Calculated properties

Compound, Symmetry, Method, Remark, Enthalpy of mixing ΔH_mix from the P6/mmm end members SrCu₅ and SrZn₅ [meV/atom]
CuZn₄Sr, "Cmmm, orthorhombic", r2SCAN, doubtful, -11.31